Simulation summary

Q: What does LDA give for zinc blende Al0.75Sc0.25N with Zn on 8.33% of the cation sites and Zr on 8.33% of the cation sites (stress-free, one quasi-random Al28Sc12Zr4Zn4N48 cell) (remark: not checked against measurements)?
A: The a is 4.520 Å.

Q: What does r2SCAN on HSE06 geometries give for a pair made of beryllium replacing aluminum and a nitrogen-site vacancy (Be_{Al}–V_{N}) in aluminum nitride (charge -1, spin 1/2, about Cs symmetry, nucleus: N with 4 Al at 1.86 to 1.94 Å, 4.78 Å from the atom with the most spin, mean of 2 alike) (remark: the sign means little, as η is near 1)?
A: The e²Qq/h (¹⁴N) is 0.22 MHz.

Q: What does HSE06 give for Au on Ga's site in wurtzite GaN in P63mc (charge -1, spin 1/2, about C3v symmetry, nucleus: Ga with 4 N at 1.95 to 1.96 Å, 5.19 Å from the atom with the most spin)?
A: The e²qQ/h for ⁶⁹Ga is 4.67 MHz, the quadrupolar asymmetry parameter η_Q is 0.00, the Voronoi spin population of the atom is 0.001 electrons and the net p-electron spin within the atom's projector augmented-wave sphere is -0.001 electrons.

Q: What does HSE06 give for Ca on Al's site next to N on O's site in α-Al2O3 in R-3c (charge +1, spin 1/2, about C1 symmetry, nucleus: O with 1 N at 1.42 Å and 2 Al at 1.87 to 2.07 Å, 1.42 Å from the atom with the most spin) (remark: this charge is never the stable one)?
A: The net p-electron spin within the atom's projector augmented-wave sphere is 0.053 electrons.

Task: estimate the TASK result for O vacancy near the amorphous ZrO2/amorphous Al2O3 interface (0.1 Å into the amorphous Al2O3 from interface 1) (remark: one site in one model; shallow levels aren't counted; includes a wider rearrangement of the stack; a lower structure may be missing).
Answer: thermodynamically stable charge state with E_F at the valence band maximum of amorphous ZrO2 2 e and defect charge state with the Fermi level at the conduction band edge of amorphous ZrO2 -1 e

Q: What does r2SCAN-D4//ωB97X-D3(BJ) give for an intermediate of the gas-phase ligand exchange Si(CH3)3(N(CH3)2) + SiCl(CH3)3 → SiCl(CH3)2(N(CH3)2) + Si(CH3)4 (singlet, whose only reacting bonds are the old Si-C and the new Si-C) (remark: not checked against measurements)?
A: The enthalpy relative to the separated reactants at 298 K is 171.1 kJ mol⁻¹.

Task: estimate the BEEF-vdW on rescaled rev-vdW-DF2 geometries result for outward migration of oxygen at Ru(10-10) (the most weakly bound atom of an adsorbed layer of 14.4 O atoms/nm² (10 per cell), with the others left on the surface, from its most stable site up to 2.15 Å deep to that on the surface) (remark: not checked against measurements).
Answer: overall activation barrier E_a (not ZPE-corrected) 0.66 eV

Q: What does r2SCAN+rVV10//rev-vdW-DF2 give for the reaction Ni(tmeda)Cl2* → NiCl2* + tmeda* on Ni/Si-terminated NiSi(111) precovered with 2.6 Si per nm² (1.54 nm² cell, tmeda: tetramethylethylenediamine) (remark: the same calculation in rev-vdW-DF2 missed its lab check on clean surfaces' barriers; an adsorbed state may be short-lived; the saddle has no imaginary mode on a rigid slab; the surface itself rearranges; DFT didn't follow the whole path; may be bound too weakly, as this method favours another spin; further bonds break past the saddle)?
A: The E_TS − E_IS, with the adsorbed reactant as initial state is 1.03 eV.

Task: estimate the HSE06-D3(BJ)//r2SCAN+rVV10 with a ωB97M-V cluster correction result for the reaction Al-O-H* + SiMe3(NMe2) → Al-O-SiMe3* + HNMe2 (next cycle's ligand exchange; following O-H* + AlMe3 → O-AlMe2* + CH4 and then O-AlMe2* + H2O → O-AlMe(OH)* + CH4 and then O-AlMe(OH)* + H2O → O-Al(OH)2* + CH4; the grafted Al is bonded to one O and one OH of the surface) on α-cristobalite SiO2(101) with 4.9 single silanols per nm² (1.63 nm² cell) (remark: r2SCAN+rVV10 missed its lab check on barriers; a higher saddle may lie on the way; the barrier may be largely the molecule's release from another site; the saddle covers only a later part of the step; the starting surface has a lower form).
Answer: activation energy E_a measured from the adsorbed state 1.29 eV and barrier height measured from the separated reactants -0.02 eV

Q: What does HSE06 give for a pair made of nitrogen replacing oxygen and silicon replacing aluminum (N_{O}–Si_{Al}) in rhombohedral perovskite lanthanum aluminate (in its lowest form at each charge) (remark: rough, as the host's stress is far from linear; not checked against measurements)?
A: The variation in defect formation energy with Fermi level at the top of the valence band, charge state +4, isotropic volume change of -1.5% is 281 meV, the variation in defect formation energy with Fermi level at the top of the valence band, charge state +4, isotropic volume change of +1.5% is -285 meV, the change in defect formation energy at +2% biaxial strain in the (001) plane for charge state +4, with the Fermi level at the VBM is -276 meV and the strain-induced shift in formation energy for the lowest-energy defect orientation, uniaxial stress along [100], -1% strain, q = +4, E_F = E_VBM is 321 meV.

Task: estimate the r2SCAN+rVV10//rev-vdW-DF2 result for the decomposition of surface-bound CH3CH(CH3)OH to surface-bound CH3CH(CH3)O and H on Ir(111) with 7.8 coadsorbed Cl atoms per nm² (1.03 nm² cell) (remark: the same calculation in rev-vdW-DF2 missed its lab check on clean surfaces' barriers; the layer rearranges into a higher form than its reference, and a lower one may exist; the barrier may be too high, as the path starts above the reactants' lowest state; the search may have missed a lower arrangement of the layer).
Answer: E_TS − E_IS, with the adsorbed reactant as initial state 1.49 eV

Task: estimate the r2SCAN result for Cd on Si's site in RhSi in Pnma (remark: not checked against measurements).
Answer: solution energy of Cd relative to bulk Cd and bulk Si 2.69 eV

Q: What does DD-PBE0 on HSE06 geometries give for a pair made of lanthanum replacing zirconium and yttrium replacing hafnium (La_{Zr}–Y_{Hf}) in ordered Hf0.5Zr0.5O2 in No. 7 (polar orthorhombic phase, Hf and Zr in alternate (001) planes, charge -1, spin 1/2, about C1 symmetry, nucleus: Zr with 7 O at 2.03 to 2.31 Å, 2.13 Å from the atom with the most spin) (remark: this charge is never the stable one)?
A: The Voronoi spin population of the atom is -0.012 electrons.

Q: What does r2SCAN+rVV10//rev-vdW-DF2 give for HBr* on Br-precovered Mo(321), 6.3 Br nm⁻² (1.11 nm² cell) (remark: the same calculation in rev-vdW-DF2 missed its lab check on clean surfaces; it binds differently on the clean surface)?
A: The adsorption energy penalty vs. the clean surface (positive = weaker binding) is 0.44 eV.

Task: estimate the r2SCAN with a full core hole result for an O atom (neighbours Ga at 2.08 Å (which has 4 O), In at 2.09 Å (5 O), In at 2.14 Å (5 O), In at 2.50 Å (6 O); 2.47 Å from the defect) at an O vacancy (charge +2; the missing O was bonded to 1 In, 1 Ga and 1 Zn; nearest metals Ga at 2.2 Å, In at 2.5 Å, Zn at 2.6 Å, In at 3.1 Å and Ga at 3.5 Å) in amorphous phase of In-Ga-Zn-O with 3:2:1 cation stoichiometry (1 eV broadening, energy scale calibrated to ZnO's measured peak) (remark: such values missed their lab check; a learned potential made the glass).
Answer: rising-edge energy at 0.25 Mb in the O K-edge absorption spectrum 531.52 eV, intensity-weighted mean energy of the O K-edge absorption (528–548 eV) 538.35 eV, X-ray absorption peak energy E_p (O K edge, 1st of 4 peaks) 532.7 eV, absorption peak position E_peak at the O K edge (peak 2 of 4) 536.6 eV, E_peak (O K-edge absorption, peak 3 of 4) 538.8 eV and O K-edge XAS peak position (4th of 4 peaks) 545.2 eV

Task: estimate the PBEsol result for polar orthorhombic (Pca21) ZrO2 with Sc on 6.25% of the cation sites and V on 6.25% of the cation sites (stress-free, one quasi-random Zr28Sc2V2O64 cell, uniform polarization reversal with oxygen crossing the cation planes, through Pbcm) (remark: the same calculation in r2SCAN+rVV10 missed its lab check; real films switch at far lower fields).
Answer: intrinsic E_c from the steepest slope of the path (forward) 11.2 MV/cm and ideal coercive field from the steepest point of the switching energy profile, backward 11.9 MV/cm